First-principles data

crystal	case	method	remark	result
2×1 reconstruction of the clean Si(001) surface	reaction Si2Cl6(g) → Si2Cl5* + Cl* (dissociative adsorption; the two halves go to the two atoms of one dimer) at whichever two nearby dimer atoms give the lowest path (bare Si and bare Si), 2.36 nm² supercell	r2SCAN+rVV10	not checked against measurements	adsorption energy before reaction (negative if bound) -0.58 eV; reaction energy (from the separated reactants to the product) -2.61 eV; reaction energy (from the separated reactants to the product, at the best site found) -2.75 eV
H-terminated Ge(110)	reaction SiH2Cl2(g) + H* → SiH2Cl* + HCl(g) (exchange with a surface group; the two bonds swap partners) at a surface Ge atom, 1.36 nm² supercell	rev-vdW-DF2//r2SCAN+rVV10	not checked against measurements	adsorption energy before reaction (negative if bound) -0.25 eV; reaction energy (from the separated reactants to the separated products) 0.52 eV; reaction energy (from the separated reactants to the adsorbed products, before desorption) 0.36 eV; desorption energy of the gaseous product 0.16 eV
amorphous SiO2 with 4.1 Si-CH3 per nm²	etch step (*O)3Si(CH3) + H2O(g) → (*O)2Si(CH3)(OH) + *OH (H2O breaking the Si-O back bond), at the Si that starts bonded to O at 1.62, O at 1.64, O at 1.67 and C at 1.85 Å, whose 1.62 Å bond breaks, 1.45 nm² cell	HSE06-D3(BJ)//r2SCAN+rVV10	not checked against measurements; one patch of a glass that a learned potential made; one site of one small amorphous model	adsorption energy before reaction (negative if bound) -0.35 eV; reaction energy (from the separated reactants to the product, at the best site found) -1.61 eV
β-Si3N4(0001) with 6.0 NH2 and 6.0 NH per nm²	etch step (*N)2(*NH)SiF + MeOH(g) → (*N)2SiF(OCH3)···*NH2 (MeOH adding across the Si-N back bond (to *NH)), 1.50 nm² cell	ωB97M-V//r2SCAN+rVV10	not checked against measurements	adsorption energy before reaction (negative if bound) -0.48 eV; reaction energy (from the separated reactants to the product) 0.66 eV
clean Rh(111)	reaction CoCp(CO)2 → Co(C5H5)(CO)* + CO* (dissociative adsorption), 0.99 nm² supercell	r2SCAN+rVV10	not checked against measurements; r2SCAN+rVV10's magnetism here may be an artefact	adsorption energy before reaction (negative if bound) -3.26 eV; reaction energy (from the separated reactants to the product) -3.92 eV; reaction energy (from the separated reactants to the product, at the best site found) -3.99 eV
bare hexagonal La2O3(0001)	reaction SiMe3(NMe2) → SiMe3* + NMe2* (dissociative adsorption), 1.20 nm² cell	r2SCAN+rVV10	not checked against measurements	adsorption energy before reaction (negative if bound) -0.95 eV; reaction energy (from the separated reactants to the product) -1.15 eV; reaction energy (from the separated reactants to the product, at the best site found) -1.20 eV
O-precovered Mo(110) (0.5 ML, 3-fold hollows, 2×1 overlayer)	reaction MeOH → OMe* + H* (dissociative adsorption), 1.12 nm² supercell	RPBE//r2SCAN+rVV10	not checked against measurements	adsorption energy before reaction (negative if bound) -0.07 eV; reaction energy (from the separated reactants to the product) -0.01 eV; reaction energy (from the separated reactants to the product, at the best site found) -0.93 eV
hydrogen-terminated Si(001)-2×1 surface	reaction PH3(g) + H* → PH2* + H2(g) (exchange with a surface group; the two bonds swap partners) at a surface Ge atom next to Ge, 2.36 nm² supercell	ωB97M-V//r2SCAN+rVV10	not checked against measurements	adsorption energy before reaction (negative if bound) -0.28 eV; reaction energy (from the separated reactants to the separated products) -0.25 eV; reaction energy (from the separated reactants to the adsorbed products, before desorption) -0.29 eV; desorption energy of the gaseous product 0.05 eV
surface-fluorinated bixbyite In₂O₃(111) (F coverage: 3.4 atoms/nm²)	ligand transfer F* + SiCl4 → Cl* + SiFCl3, which hands Cl to a top In atom (originally bonded to 3 O and 3 F), 1.78 nm² supercell	rev-vdW-DF2//r2SCAN+rVV10	not checked against measurements	adsorption energy before reaction (negative if bound) -0.36 eV; reaction energy (from the separated reactants to the separated products) -0.84 eV; reaction energy (from the separated reactants to the adsorbed products, before desorption) -1.23 eV; desorption energy of the gaseous product 0.39 eV
amorphous InGaZnO4 with 6.9 OH per nm²	reaction O-H* + WF6 → O-WF5* + HF (first ligand exchange), 1.16 nm² cell	HSE06-D3(BJ)//r2SCAN+rVV10	not checked against measurements; one patch of a glass that a learned potential made; other bonds change too	adsorption energy before reaction (negative if bound) -1.72 eV; reaction energy (from the separated reactants to the separated products) -1.08 eV; reaction energy (from the separated reactants to the adsorbed products, before desorption) -1.86 eV; desorption energy of the gaseous product 0.78 eV
AlN(101̄0) with all outermost Al and N atoms singly capped by F and H respectively	etch step *AlF + HF(g) → *AlF-F + H (on 1 N) (HF splitting its H-F bond), cell area 0.93 nm²	HSE06-D3(BJ)//r2SCAN+rVV10	not checked against measurements	adsorption energy before reaction (negative if bound) -0.48 eV; reaction energy (from the separated reactants to the product) 0.22 eV
hydroxylated m-ZrO₂(1̄11), OH_br density = 4.5 nm⁻² (br = bridging)	reaction OH* + CF3COOH → O2CCF3* + H2O (surface group's replacement), 1.33 nm² supercell	RPBE//r2SCAN+rVV10	not checked against measurements; a more strongly bound state lies off this path	adsorption energy before reaction (negative if bound) -0.38 eV
clean Ru(0001)	reaction N2H4 → NHNH2* + H* (dissociative adsorption), 1.01 nm² supercell	RPBE//r2SCAN+rVV10	not checked against measurements	adsorption energy before reaction (negative if bound) -0.77 eV; reaction energy (from the separated reactants to the product) -1.37 eV
InF₃(011̄2) slab	ligand transfer F* + Hhfac → hfac* + HF, which hands hfac to a top In atom (originally bonded to 6 F), 1.17 nm² supercell	ωB97M-V//r2SCAN+rVV10	not checked against measurements	adsorption energy before reaction (negative if bound) -0.84 eV; reaction energy (from the separated reactants to the adsorbed products, before desorption) -0.70 eV; reaction energy (from the separated reactants to the separated products, in the surface's lowest form found) -0.43 eV
hydroxylated α-Al₂O₃(0001) with 15.3 bridging OH/nm²	reaction O-H* + MoCl5 → O-MoCl4* + HCl (first ligand exchange), 1.37 nm² supercell	HSE06-D3(BJ)//r2SCAN+rVV10	not checked against measurements	adsorption energy before reaction (negative if bound) -1.51 eV; reaction energy (from the separated reactants to the separated products) -1.59 eV; reaction energy (from the separated reactants to the separated products, at the best site found) -1.66 eV; reaction energy (from the separated reactants to the adsorbed products, before desorption) -2.06 eV; desorption energy of the gaseous product 0.47 eV
fluorinated wurtzite ZnO(10-10), with 11.9 F per nm²	ligand transfer F* + SiCl4 → Cl* + SiFCl3, which hands Cl to a top Zn atom (originally bonded to 4 F and 1 O; already with 1 Cl in place of as many F), 1.34 nm² cell	RPBE//r2SCAN+rVV10	not checked against measurements; the surface is metastable, as it has a lower form	adsorption energy before reaction (negative if bound) 0.46 eV; reaction energy (from the separated reactants to the separated products) -0.77 eV; reaction energy (from the separated reactants to the adsorbed products, before desorption) -0.35 eV; desorption energy of the gaseous product -0.41 eV
2×1 reconstruction of the clean Si(001) surface	reaction AsH3(g) → AsH2* + H* (dissociative adsorption; AsH2 goes to the Si atom and H to the Sb atom) at the two atoms of one dimer (bare Si and bare Sb), 2.36 nm² supercell	HSE06-D3(BJ)//r2SCAN+rVV10	not checked against measurements; its electronic state is in doubt; the adsorbed state is at another site	adsorption energy before reaction (negative if bound) -1.16 eV
2×1 reconstruction of the clean Ge(001) surface	reaction SiH4(g) → SiH3* + H* (dissociative adsorption; SiH3 goes to the Sn atom and H to the Ge atom) at neighbouring atoms of two dimers in one row (bare Ge and bare Sn), 2.56 nm² supercell	rev-vdW-DF2//r2SCAN+rVV10	not checked against measurements	adsorption energy before reaction (negative if bound) -0.28 eV; reaction energy (from the separated reactants to the product) -0.62 eV
H-covered 2×2 InP(001) surface	reaction Al(CH3)3(g) + H* → Al(CH3)2* + CH4(g) (exchange with a surface group; the molecule's C atom bonds to the surface group's H atom, and the rest of the molecule stays on the surface) at a surface P atom, one hydrogen bonded to each dimer, in-plane cell area 1.39 nm²	rev-vdW-DF2//r2SCAN+rVV10	not checked against measurements	adsorption energy before reaction (negative if bound) -0.97 eV; reaction energy (from the separated reactants to the separated products) -0.93 eV; reaction energy (from the separated reactants to the adsorbed products, before desorption) -1.10 eV; desorption energy of the gaseous product 0.17 eV
hydroxylated monoclinic HfO2(-111), with 2.3 terminal OH and 2.3 bridging OH per nm²	reaction O-Hf(MeCp)2(OMe)* + H2O → O-Hf(MeCp)2(OH)* + MeOH (co-reactant's ligand exchange; following O-H* + Hf(MeCp)2Me(OMe) → O-Hf(MeCp)2(OMe)* + CH4; the grafted Hf is bonded to one O of the surface), 1.31 nm² cell	RPBE//r2SCAN+rVV10	not checked against measurements	adsorption energy before reaction (negative if bound) -0.52 eV; reaction energy (from the separated reactants to the separated products) -0.41 eV; reaction energy (from the separated reactants to the separated products, at the best site found) -0.58 eV; reaction energy (from the separated reactants to the adsorbed products, before desorption) -0.19 eV; desorption energy of the gaseous product -0.22 eV
diamond(111), with one H on each top C atom	reaction C-H* + SiMe3(NMe2) → C-SiMe3* + HNMe2 (ligand exchange on a hydrogen-ended surface), 0.88 nm² cell	r2SCAN+rVV10	not checked against measurements	adsorption energy before reaction (negative if bound) -0.49 eV; reaction energy (from the separated reactants to the separated products) 1.47 eV; reaction energy (from the separated reactants to the adsorbed products, before desorption) 1.10 eV; desorption energy of the gaseous product 0.37 eV
GaN (0001) growth surface, 2×2, with N adatoms and H surface coverage	reaction B(C2H5)3(g) + H* → B(C2H5)2* + C2H6(g) (exchange with a surface group; the molecule's C atom bonds to the surface group's H atom, and the rest of the molecule stays on the surface) at a surface N adatom, 1.05 nm² supercell	HSE06-D3(BJ)//r2SCAN+rVV10	not checked against measurements	adsorption energy before reaction (negative if bound) -1.63 eV; reaction energy (from the separated reactants to the separated products) -1.50 eV; reaction energy (from the separated reactants to the adsorbed products, before desorption) -1.89 eV; desorption energy of the gaseous product 0.39 eV
clean Si(001)-2×1, with one As atom in the nearest like top site that isn't bonded to the site	reaction SiH4(g) → SiH3* + H* (dissociative adsorption) at the two atoms of one dimer (bare Si and bare Si), 2.36 nm² cell	r2SCAN+rVV10	not checked against measurements	adsorption energy before reaction (negative if bound) -0.44 eV; reaction energy (from the separated reactants to the product) -2.32 eV
β-ZrF₄ (100) surface	ligand transfer F* + Hhfac → hfac* + HF, which hands hfac to a top Zr atom (originally bonded to 6 F), 1.54 nm² supercell	rev-vdW-DF2//r2SCAN+rVV10	not checked against measurements	adsorption energy before reaction (negative if bound) -1.01 eV; reaction energy (from the separated reactants to the separated products) -0.35 eV; reaction energy (from the separated reactants to the adsorbed products, before desorption) -0.75 eV; desorption energy of the gaseous product 0.40 eV
4H-SiC(0001), with one OH on each top Si atom	reaction O-H* + HfCl4 → O-HfCl3* + HCl (first ligand exchange), 0.98 nm² supercell	rev-vdW-DF2//r2SCAN+rVV10	not checked against measurements; on the hexagonally stacked one of this polytype's two terraces	adsorption energy before reaction (negative if bound) -0.84 eV; reaction energy (from the separated reactants to the separated products) -0.84 eV; reaction energy (from the separated reactants to the adsorbed products, before desorption) -1.19 eV; desorption energy of the gaseous product 0.35 eV
fluorinated rutile TiO2(110), with 5.2 terminal F and 5.2 bridging F per nm²	etch step *TiF2 + HF(g) → *TiF2-F + H (on 1 O) (HF splitting its H-F bond), at a site where one Ti atom starts bonded to O at 1.86, O at 1.90, O at 1.90, O at 2.02, F at 1.97, F at 1.97 Å, 1.15 nm² cell	ωB97M-V//r2SCAN+rVV10	not checked against measurements; sensitive to the slab's thickness; the surface is metastable, as it has a lower form	adsorption energy before reaction (negative if bound) -0.25 eV; reaction energy (from the separated reactants to the product) 0.55 eV